Simulation summary

Compound & Symmetry & System & Method & Remark & Result & experiment \\
\hline
Al7GeC4O4 & C2/m & distant dopant pair & PET-MAD-S 1.6+D3(BJ) (machine-learned potential) & - & defect–defect interaction energy (negative if attractive) 0.652 eV & - \\
Mg3TiTa3N8 & R-3m & - & DFT (LDA) & - & near-Fermi-level density of states (DOS, window half-width ≈ 0.4 eV) 0.168 states/eV per atom & - \\
SrMg6La5 & C2/m & neutral Mg-on-La antisite (site 3 of 3), 24-atom cell & DFT-PBEsol & - & near-Fermi-level density of states (DOS, window half-width ≈ 0.4 eV) 1.034 states/eV per atom & - \\
hexagonal close-packed elemental tin & - & (0001) face, slab thickness = 10.7 Å & PET-MAD-S 1.6 (machine-learned potential) & - & surface formation energy 0.31 J/m2 & Sn (phase not stated): mean surface energy 0.685 J/m² (at high temperature, zero creep) \\
PtTa2Te5Se & Cm & - & DFT-HSE06 & doubtful: it includes the strain energy of another functional's geometry & formation energy from the elements -0.51 eV per atom & - \\
LaIr6Sn4 & P-6m2 & neutral Ar(i) defect, 33-atom simulation cell & HISS & - & near-Fermi-level density of states (DOS, window half-width ≈ 0.4 eV) 0.338 states/eV per atom & - \\
Mg2C3 (dimagnesium tricarbide) & P2_1/c & F(C) defect (2-fold site), 1/18 substitution & optB88-vdW & - & net magnetic moment of the simulation cell (spin only) 1 μB; largest atomic spin magnetic moment 0.339 μB & - \\
UMoC2 & Pnma & (001) face, slab thickness = 5.5 Å & DFT-PBEsol & - & E_vac − EF 4.82 eV & - \\
In3AlN3P & P3m1 & Ga substituting for In (next to 4 N), 1 in 12 & DFT-r2SCAN & - & near-Fermi-level density of states (DOS, window half-width ≈ 0.4 eV) 0.077 states/eV per atom & - \\
Cr3Si-type Nb3Pt & - & - & DFT-PBEsol & - & formation energy from the elements -0.42 eV per atom & - \\
Sc2Zn & Pnma & (100) face, slab thickness = 6.1 Å & DFT-PBEsol & - & near-Fermi-level density of states (DOS, window half-width ≈ 0.2 eV) 1.389 states/eV per atom & - \\
SrGe2 & R-3m & (11-20) surface, 8.2 Å film & DFT-HSE06 & doubtful: the gap is so narrow that the bands may be crossed or inverted & calculated energy gap 0.09 eV & - \\